Simulation summary

With HSE06 on r2SCAN geometries, we obtain for an O atom (bonded to 2 Ga and 1 Zn; 2.68 Å from the defect) at interstitial H (charge +1; as a hydroxyl; nearest metals Zn at 2.5 Å, Ga at 2.6 Å, Zn at 2.6 Å, In at 2.6 Å and In at 2.8 Å) in amorphous InGaZnO4 of low density (4.75 g/cm³) (remark: such values missed their lab check; a learned potential made the glass; the sign means little, as η is near 1) a ¹⁷O quadrupolar coupling constant C_Q of 4.77 MHz.